First-principles data

r2SCAN shifted to the HSE06 gap predicts that monoclinic Mg2[B2O4(OH)](OH) (space group P21/c) has a direct absorption edge (α = 1 μm⁻¹) of 7.65 eV, a theoretical absorption threshold measured from the band-gap energy of 0.16 eV, a direct absorption edge (α = 10 μm⁻¹) of 8.78 eV, a direct contribution to the absorption coefficient at 589 nm of 0.00 per μm and an ideal solar cell efficiency η (thickness L = 0.5 μm, direct absorption) of 0.0 %.
r2SCAN shifted to the HSE06 gap predicts that rhombohedral CsAsF6 (space group R-3) has a direct absorption edge (α = 1 μm⁻¹) of 8.87 eV, a theoretical absorption threshold measured from the band-gap energy of 0.51 eV, a direct absorption edge (α = 10 μm⁻¹) of 9.15 eV, a direct contribution to the absorption coefficient at 589 nm of 0.00 per μm and an ideal solar cell efficiency η (thickness L = 0.5 μm, direct absorption) of 0.0 %.
r2SCAN shifted to the HSE06 gap predicts that monoclinic BaSr3Zr4O12 (space group Pm) has a direct absorption edge (α = 1 μm⁻¹) of 5.35 eV, a theoretical absorption threshold measured from the band-gap energy of 0.23 eV, a direct absorption edge (α = 10 μm⁻¹) of 5.70 eV, a direct contribution to the absorption coefficient at 589 nm of 0.00 per μm and an ideal solar cell efficiency η (thickness L = 0.5 μm, direct absorption) of 0.0 %.
r2SCAN shifted to the HSE06 gap gives monoclinic Sr2EuPaO6 (space group C2/m) a direct absorption edge (α = 1 μm⁻¹) of 3.51 eV, a theoretical absorption threshold measured from the band-gap energy of 0.12 eV, a direct absorption edge (α = 10 μm⁻¹) of 3.66 eV, a direct contribution to the absorption coefficient at 589 nm of 0.00 per μm and an ideal solar cell efficiency η (thickness L = 0.5 μm, direct absorption) of 1.1 %.
r2SCAN shifted to the HSE06 gap predicts that trigonal RbDy(SeO4)2 (space group P-3) (remark: 4f levels left out) has a direct absorption edge (α = 1 μm⁻¹) of 6.71 eV, a theoretical absorption threshold measured from the band-gap energy of 0.55 eV, a direct absorption edge (α = 10 μm⁻¹) of 7.17 eV, a direct contribution to the absorption coefficient at 589 nm of 0.00 per μm and an ideal solar cell efficiency η (thickness L = 0.5 μm, direct absorption) of 0.0 %.
r2SCAN+U shifted to the HSE06 gap gives orthorhombic Na2Fe(HPO3)2 (space group Pnma) a direct absorption edge (α = 1 μm⁻¹) of 5.70 eV, a theoretical absorption threshold measured from the band-gap energy of 1.59 eV, a direct absorption edge (α = 10 μm⁻¹) of 6.58 eV, a direct contribution to the absorption coefficient at 589 nm of 0.00 per μm and an ideal solar cell efficiency η (thickness L = 0.5 μm, direct absorption) of 0.0 %.
r2SCAN+U+rVV10 shifted to the HSE06 gap predicts that CsTlMnBr4 (space group P21/m) has a direct absorption edge (α = 1 μm⁻¹) of 4.48 eV, a theoretical absorption threshold measured from the band-gap energy of 0.12 eV, a direct absorption edge (α = 10 μm⁻¹) of 4.94 eV, a direct contribution to the absorption coefficient at 589 nm of 0.00 per μm and an ideal solar cell efficiency η (thickness L = 0.5 μm, direct absorption) of 0.0 %.
r2SCAN shifted to the HSE06 gap gives monoclinic LiSr3BiO6 (space group C2/c) a direct absorption edge (α = 1 μm⁻¹) of 4.10 eV, a theoretical absorption threshold measured from the band-gap energy of 0.42 eV, a direct absorption edge (α = 10 μm⁻¹) of 4.49 eV, a direct contribution to the absorption coefficient at 589 nm of 0.00 per μm and an ideal solar cell efficiency η (thickness L = 0.5 μm, direct absorption) of 0.0 %.
r2SCAN+rVV10 shifted to the HSE06 gap predicts that barićite (Mg3(PO4)2·8H2O) has a direct absorption edge (α = 1 μm⁻¹) of 7.81 eV, a theoretical absorption threshold measured from the band-gap energy of 0.73 eV, a direct absorption edge (α = 10 μm⁻¹) of 8.74 eV, a direct contribution to the absorption coefficient at 589 nm of 0.00 per μm and an ideal solar cell efficiency η (thickness L = 0.5 μm, direct absorption) of 0.0 %.
r2SCAN+rVV10 shifted to the HSE06 gap predicts that KBaHI2 (space group P4/nmm) has a direct absorption edge (α = 1 μm⁻¹) of 4.75 eV, a theoretical absorption threshold measured from the band-gap energy of 0.69 eV, a direct absorption edge (α = 10 μm⁻¹) of 5.34 eV, a direct contribution to the absorption coefficient at 589 nm of 0.00 per μm and an ideal solar cell efficiency η (thickness L = 0.5 μm, direct absorption) of 0.0 %.
r2SCAN+rVV10 shifted to the HSE06 gap gives tetragonal C24H20AsI (space group I-4) a direct absorption edge (α = 1 μm⁻¹) of 3.12 eV, a theoretical absorption threshold measured from the band-gap energy of 0.01 eV, a direct absorption edge (α = 10 μm⁻¹) of 3.55 eV, a direct contribution to the absorption coefficient at 589 nm of 0.00 per μm and an ideal solar cell efficiency η (thickness L = 0.5 μm, direct absorption) of 3.3 %.
r2SCAN+rVV10 shifted to the HSE06 gap gives monoclinic NbOBr2Cl (space group C2) a direct absorption edge (α = 1 μm⁻¹) of 3.36 eV, a theoretical absorption threshold measured from the band-gap energy of 0.27 eV, a direct absorption edge (α = 10 μm⁻¹) of 3.46 eV, a direct contribution to the absorption coefficient at 589 nm of 0.00 per μm and an ideal solar cell efficiency η (thickness L = 0.5 μm, direct absorption) of 2.1 %.